DFT results

| Compound | System | Theory | Remark | Result |
|---|---|---|---|---|
| amorphous Ga-Zn oxide (Ga:Zn = 1:1) | O atom (bonded to 1 Ga and 2 Zn; to 2 Ga and 2 Zn without the defect; 3.69 Å from the defect) at interstitial H (charge +1; as a hydroxyl; nearest metals Ga at 2.3 Å, Ga at 2.3 Å, Zn at 2.4 Å, Ga at 2.7 Å and Zn at 3.0 Å) | LAK on r²SCAN geometries | such values missed their lab check; a learned potential made the glass; includes a lasting rearrangement of the glass | C_Q(¹⁷O) -3.99 MHz |
| non-crystalline In–Ga–Zn oxide with [In]:[Ga]:[Zn] = 1:1:2 | O atom (bonded to 2 Ga and 1 Zn; 3.52 Å from the defect) at an O vacancy (charge +2; the missing O was bonded to 2 Ga and 1 Zn; nearest metals Zn at 2.6 Å, Ga at 2.9 Å, Ga at 3.0 Å, Zn at 3.1 Å and Zn at 3.2 Å) | LAK on r²SCAN geometries | such values missed their lab check; a learned potential made the glass; includes a lasting rearrangement of the glass | C_Q(¹⁷O) 4.36 MHz |
| amorphous Ga-Zn oxide (Ga:Zn = 1:5) | O atom (bonded to 4 Zn; 2.42 Å from the defect) at an O vacancy holding one H (charge -1; as H on metal; the missing O was bonded to 1 Ga and 3 Zn; nearest metals Ga at 1.7 Å, Zn at 1.8 Å, Zn at 2.3 Å, Zn at 2.6 Å and Zn at 3.1 Å) | DFT-r2SCAN | such values missed their lab check; a learned potential made the glass; it may ionize in a larger cell; metals trap two of the electrons, and in HSE06 such forms are almost never as stable as charge +1; the sign means little, as η is near 1 | C_Q(¹⁷O) 1.37 MHz; asymmetry parameter η of the electric field gradient tensor 0.96 |
| amorphous oxide of In and Ga in the atomic ratio 1:2 | O atom (bonded to 3 Ga; 2.99 Å from the defect) at an O vacancy with one H 4.3 Å away (charge +1; as H on metal; the missing O was bonded to 1 In and 2 Ga; the metals nearest to the vacant site are Ga at 1.9 Å, In at 2.0 Å, Ga at 2.3 Å, In at 2.9 Å and Ga at 3.5 Å) | LAK on r²SCAN geometries | such values missed their lab check; a learned potential made the glass | C_Q(¹⁷O) 4.94 MHz |